Crystal & System & Theory & Remark & Result \\
\hline
glassy Al$_{42.86}$N$_{14.29}$O$_{42.86}$ & $\mathrm{O_{i}}$, mean across sites & HSE06 hybrid DFT & this method failed its lab check in oxides; a learned potential made the glass; only 1 of 6 sites gave a value & effective correlation energy U (charge 0) 1.30 eV \\
amorphous Si3N4 & C on Si's site, mean over sites & HSE06 hybrid DFT & this method failed its lab check in oxides; a learned potential made the glass; only 3 of 6 sites gave a value & effective correlation energy U (charge -1) -0.41 eV \\
glassy Al$_{25}$Hf$_{12.5}$O$_{62.5}$ & $\mathrm{As_{Al}}$, mean across sites & HSE06 hybrid DFT & this method failed its lab check; a learned potential made the glass & effective correlation energy U (charge +1) -1.14 eV; effective correlation energy U (charge 0) 2.64 eV \\
glassy Hf$_{18.18}$Si$_{18.18}$N$_{18.18}$O$_{45.45}$ & $\mathrm{O_{i}}$, mean across sites & HSE06 hybrid DFT & this method failed its lab check in oxides; a learned potential made the glass & effective correlation energy U (charge 0) 1.46 eV; effective correlation energy U (charge -1) -0.97 eV \\
glassy Zr$_{18.18}$Al$_{18.18}$O$_{63.64}$ & $\mathrm{H_{i}}$, mean across sites & HSE06 hybrid DFT & this method failed its lab check; a learned potential made the glass; only 1 of 6 sites gave a value & effective correlation energy U (charge 0) -3.17 eV \\
InGaZnO$_4$ glass & $\mathrm{Re_{In}}$, mean over sites & HSE06 hybrid DFT & this method failed its lab check; a learned potential made the glass; only 3 of 6 sites gave a value & effective correlation energy U (charge +1) 0.41 eV \\
glassy Zr$_{16.67}$Si$_{16.67}$O$_{66.67}$ & $\mathrm{B_{i}}$, mean across sites & HSE06 hybrid DFT & this method failed its lab check; a learned potential made the glass; only 3 of 6 sites gave a value & effective correlation energy U (charge +2) -1.06 eV \\
glassy Hf$_{16.67}$Si$_{16.67}$O$_{66.67}$ & $\mathrm{Pt_{i}}$, mean across sites & HSE06 hybrid DFT & this method failed its lab check; a learned potential made the glass & effective correlation energy U (charge +2) 2.13 eV; effective correlation energy U (charge +1) 0.04 eV; effective correlation energy U (charge 0) 2.08 eV \\
glassy Si$_{33.33}$O$_{66.67}$ & $\mathrm{Pb_{Si}}$, mean across sites & HSE06 hybrid DFT & this method failed its lab check; a learned potential made the glass; HSE06 spreads holes too much in silica & effective correlation energy U (charge -1) 0.67 eV \\